First-principles data

YAg₂Al₂ [P4/nmm]
functional: HSE
remark: doubtful: it includes the strain energy of another functional's geometry
formation energy: -0.4 eV per atom

AgAlO₂ [I4̄2d]
functional: r2SCAN+D3(BJ)
remark: doubtful: it includes the strain energy of another functional's geometry
formation energy: -2.2 eV per atom

Ni₇RuSi₁₂ [C222]
functional: r²SCAN
formation energy: -0.1 eV per atom

Sr₂SnO₄ [Fddd]
functional: AM05
formation energy: -2.3 eV per atom

YCuSi [P-6m2]
functional: GGA-PBEsol
remark: doubtful: it relaxed to a cell whose proportions differ from the given one's by over 8%
formation energy: -0.7 eV per atom

B₅N₄P [I4̄m2]
functional: r²SCAN
formation energy: -0.8 eV per atom

BaRuIrGe₂ [I4̄m2]
functional: vdW-DF2
remark: doubtful: it includes the strain energy of another functional's geometry
formation energy: -0.5 eV per atom

TaMoSi [Ima2]
functional: vdW-DF-cx
remark: doubtful: it includes the strain energy of another functional's geometry
formation energy: -0.4 eV per atom

K₂PdSSe [Cm]
functional: MACE-MPA-0+D3(BJ) (machine-learned potential)
formation energy: -1.0 eV per atom

Hf4Se5Te3 [Pm], sheet, 1 layer
functional: r2SCAN+D3(BJ)
formation energy: -1.2 eV per atom

Ti₂Mo₃S₁₀ [Cm]
functional: rev-vdW-DF2
remark: doubtful: it includes the strain energy of another functional's geometry
formation energy: -1.2 eV per atom

Ag₄Cu [R3̄m]
functional: r²SCAN
formation energy: 0.1 eV per atom